## In2CrSbO8 (space group Cmmm)
r²SCAN+U results
electric field gradient Vzz at In: 1.30 ×10²¹ V/m²
EFG asymmetry parameter η at the In site: 0.23
modulus of the indium nuclear quadrupole coupling e²Qq/h: 24.3 MHz
highest ν_NQR(In): 4.03 MHz
electric field gradient Vzz at Cr: 1.48 ×10²¹ V/m²
EFG asymmetry parameter η at the Cr site: 0.12